Calculated properties

HSE06 on r²SCAN geometries gives an O atom (bonded to 3 In at 2.12 to 2.18 Å) in amorphous InGaZnO4 generated with a cooling rate of 270 K/ps (quenched, defect-free, sample ID 1) (remark: such values missed their lab check; a learned potential made the glass) a quadrupole coupling C_Q of ¹⁷O of 4.22 MHz.
optB88-vdW//r²SCAN+rVV10 gives HfCl4 adsorbed on a full inhibitor layer of diethyl sulfide (bound by Et2S → C2H5S* + C2H5*; 2.7 per nm²), less one molecule per cell, on bare W(110) (1.48 nm² cell) (remark: not checked against measurements) a molecular adsorption energy (negative if bound) of -2.28 eV.
rev-vdW-DF2 gives O3 on (111)-oriented iridium with a preadsorbed MeCp density of 1.9 × 10¹⁴ cm⁻² (lateral cell area: 1.61 nm²) (remark: includes a transfer of charge that depends on the cell, and is probably overstated; an adsorbed state may be short-lived; only a state on top of the layer, and a chemisorbed one may have been missed; it may split as it lands) a net Bader charge on the adsorbate of -0.55 e, a work function change on adsorption of 0.78 eV and a highest harmonic wavenumber of the adsorbate of 1009 cm-1.
rev-vdW-DF2 predicts that Al(N(CH3)2)Cl2 adsorbed on Al/Sc-terminated Al3Sc(111) has a zero-point energy change on adsorption of 0.02 eV, a work function change on adsorption (one adsorbate per 1.16 nm²) of 0.07 eV and a highest harmonic wavenumber of the adsorbate of 3020 cm-1.
optB88-vdW//rev-vdW-DF2 gives the surface reaction BH2OC(CH3)(CHC(CH3)(O))_ads → acac_ads + BH2_ads on Mo(111) (acac: acetylacetonate) (remark: the same calculation in rev-vdW-DF2 missed its lab check) an activation barrier from the adsorbed reactant of 0.24 eV and an energy of the transition state relative to the gas-phase reactant of -2.61 eV.
PBEsol (partly with r²SCAN force constants) + T-matrix and Boltzmann transport predicts that Zn on Si's site in 4H-SiC (space group P63mc) (4H polytype, hexagonal (h) Si site, charge -2, no free-carrier scattering, 1e20 defects/cm³, averaged over directions) (remark: the same calculation in r2SCAN missed its lab check on dopants that give free carriers; the defect's scattering is probably a little low; from a small supercell, whose images affect the defect strongly) has a lattice thermal conductivity at 300 K (with only the defect's force-constant change) of 304 W/(m K).
r²SCAN+rVV10 gives tellurium-doped tetragonal-phase HfO2 (P42/nmc), doping level 6.25% of cation sites (σ = 0, single SQS configuration, Hf30Te2O64) (remark: this method missed its lab check; the tetragonal cell is distorted, and is tetragonal only on average) a mean static permittivity (at fixed strain) of 35.4, a lowest principal static permittivity (at fixed strain) of 21.5, a middle principal static permittivity (at fixed strain) of 36.5 and a highest principal static permittivity (at fixed strain) of 48.2.
r²SCAN+rVV10 on rev-vdW-DF2 geometries predicts that an ordered monolayer of the carboxylic acid C9H18O2 (R-COOH → RCOO* + H*, R = octyl, H* on a surface anion) on clean monoclinic ZrO2(-111) (Γ = 4.51 molecules nm⁻², 2/cell) (remark: not checked against measurements) has a reaction energy per molecule (from the uncoated surface and the gas, negative if favourable) of -2.70 eV.
transition-state theory with Eckart tunneling on CCSD(T)//ωB97X-D3(BJ) predicts that the gas-phase ligand exchange via proton transfer RhCl(CO)2 + CH3CH(CH3)OH → Rh(CH3CH(CH3)O)(CO)2 + HCl (remark: the same calculation in ωB97M-V missed its lab check on rates; its basis overbinds saddles with such heavy atoms, so the barrier is probably too low) has a log10 of the rate constant in cm³ molecule⁻¹ s⁻¹ (100 °C, high-pressure limit) of -19.1, a log10 of the rate constant in cm³ molecule⁻¹ s⁻¹ (200 °C, high-pressure limit) of -18.5, a log10 of the rate constant in cm³ molecule⁻¹ s⁻¹ (300 °C, high-pressure limit) of -18.0 and a log10 of the rate constant in cm³ molecule⁻¹ s⁻¹ (400 °C, high-pressure limit) of -17.7.
r²SCAN+rVV10//rev-vdW-DF2 gives the bond-breaking step RuOF* → RuO* + F* on zinc-precovered ruthenium (0001), 13.8 Zn nm⁻² (lateral cell area: 1.02 nm²) (remark: the same calculation in rev-vdW-DF2 missed its lab check on clean surfaces' barriers; the surface itself rearranges) a reverse activation barrier from the separately adsorbed products of 0.65 eV.
binary-encounter-Bethe (BEB) theory on Hartree-Fock orbitals with an ωB97M-V threshold gives gaseous ScCp3 (name: tris(cyclopentadienyl)scandium) (remark: not checked against measurements; Hartree-Fock's electronic state may differ from DFT's) a total electron-impact ionization cross section at 50 eV of 34.3 Å², a total electron-impact ionization cross section at 70 eV of 36.1 Å², a total electron-impact ionization cross section at 100 eV of 35.0 Å², a total electron-impact ionization cross section at 200 eV of 27.6 Å², a total electron-impact ionization cross section at 500 eV of 16.1 Å² and a total electron-impact ionization cross section at 1000 eV of 9.78 Å².
HSE06 ΔSCF on r²SCAN+rVV10 geometries gives an Al atom (bonded to 2 C and Cl) of gaseous chlorodiethylaluminium (AlEt2Cl) (isolated molecule) (remark: its lab check passed, but lacked some of these elements) a core-level Al 2p3/2 binding-energy shift (relative to Al bonded to 3 Cl in gaseous AlCl3) of -2.54 eV.
ωB97M-V//ωB97X-D3(BJ) gives gaseous GaHBr2 (name: dibromohydridogallium) a change in the cation's energy on relaxing from the neutral's geometry of -0.65 eV and a change in the anion's energy on relaxing from the neutral's geometry of -1.16 eV.
DFT (r2SCAN) predicts that w-Al0.75Sc0.25N:Ga with Ga at 16.7% of cation sites ((0001) film, ε_xx = ε_yy = -2%, single SQS cell (Al28Sc12Ga8N48)) (remark: not checked against measurements) has a lattice constant a of 3.167 Å and a lattice constant c of 5.156 Å.
r²SCAN+rVV10 gives an orthorhombic (Pca2_1) Hf0.5Zr0.5O2(001) ferroelectric capacitor with Mo(110) electrodes at zero bias (8 cation planes thick, ordered alloy, bcc Mo strained to fit the film, abrupt single-domain model, polarization counted from cubic fluorite, with 1 O added for each outermost cation at its top interface, polarized away from the top interface, at the interface that the polarization points away from) (remark: not checked against measurements) an areal density of contacts from the film's Zr to the electrode's Mo of 8.8 per nm², a shortest length of contacts from the film's Zr to the electrode's Mo of 3.11 Å and a mean length of contacts from the film's Zr to the electrode's Mo of 3.53 Å.
hybrid DFT (HSE06) gives a Si interstitial (Si_i) in alpha-quartz silica (space group P3221) (charge +3, spin 1/2, about C1 symmetry, nucleus: O with 3 Si at 1.72 to 1.78 Å, 1.78 Å from the atom with the most spin) (remark: this charge is never the stable one) a net p spin on the atom (in its PAW sphere) of 0.036 electrons.
DFT-PBEsol predicts that ZrRhSn (space group P-62m) (crystal structure from r2SCAN) has a product ρλ of resistivity and mean free path (constant mean free path, along a) of 219 ×10⁻¹⁶ Ω m², a product ρλ of resistivity and mean free path (constant mean free path, along c) of 13.1 ×10⁻¹⁶ Ω m² and a product ρλ of resistivity and mean free path (constant mean free path, from the conductivity's mean over directions) of 35.1 ×10⁻¹⁶ Ω m².
DFT-PBEsol gives the band of the symmetric Si-H stretch of SiH2 bonded to Cl and Ge (one mode per cell) at the reacting site after the step SiH2Cl2(g) → SiH2Cl* + Cl* (at two bonded surface atoms (bare Ge and bare Ge)) on otherwise H-covered Si(110) (1.3 nm² cell) (remark: not checked against measurements; the product may have lower forms) an infrared intensity (per cell, field normal to the surface) of 2.4 km/mol.
DFT (r2SCAN) predicts that O at the Σ9 (221)[1-10] symmetric tilt grain boundary in fcc Cu (interstitial, 1.3 solute atoms per nm²) has a shortest O-Cu distance of 2.02 Å, a Bader charge of the O solute of -1.11 e and an expansion normal to the boundary, relative to the clean one of 0.07 Å.
r²SCAN-D4//ωB97X-D3(BJ) predicts that cleavage of the Rh(SiH3)(CO)–CO bond in gas-phase Rh(SiH3)(CO)2 (remark: not checked against measurements) has a bond dissociation energy at 0 K of 1.72 eV.
DFT (r2SCAN) predicts that a Ga atom (bonded to 4 O; 3.53 Å from the defect) at an O vacancy (charge +2; the missing O was bonded to 3 Ga; nearest metals Ga at 2.4 Å, Ga at 2.4 Å, Ga at 3.0 Å, Ga at 3.2 Å and Ga at 3.5 Å) in a-Ga2O3 (remark: such values missed their lab check; a learned potential made the glass; includes a lasting rearrangement of the glass) has a quadrupole coupling C_Q of ⁷¹Ga of 14.2 MHz and a field-gradient asymmetry η of 0.81.
DFT-PBEsol predicts that the band of the bend of OH bonded to two Hf (the higher in wavenumber of 2 such; one mode per cell) at the reacting site before the step O-H* + SiMe2(NMe2)2 → O-SiMe2(NMe2)* + HNMe2 on hydroxylated monoclinic HfO2(-111), with 2.3 terminal OH and 2.3 bridging OH per nm² (1.3 nm² cell) (remark: not checked against measurements; rough, from few k-points) has an infrared intensity (per cell, summed over both in-plane directions) of 120 km/mol.
r²SCAN+rVV10 predicts that the 12-cation-layer free-standing (110) slab of NaCl-type ZnO (Fm-3m) (adsorbate-free) (remark: not checked against measurements) has a mean bond length in cation layer 1 (counted from the surface, mean of both faces) of 2.072 Å, a mean bond length in cation layer 2 (counted from the surface, mean of both faces) of 2.105 Å, a mean bond length in cation layer 3 (counted from the surface, mean of both faces) of 2.133 Å, a mean bond length in cation layer 4 (counted from the surface, mean of both faces) of 2.127 Å, a mean bond length in cation layer 5 (counted from the surface, mean of both faces) of 2.131 Å and a mean bond length in cation layer 6 (counted from the surface, mean of both faces) of 2.130 Å.
RPBE//rev-vdW-DF2 predicts that the reaction SiH3SiH2SiH2* → SiH3SiH2* + SiH2* on Co/Si-terminated CoSi(100) (remark: an adsorbate has partly split; only an estimate, as no saddle converged) has an activation barrier from the adsorbed reactant of 0.61 eV.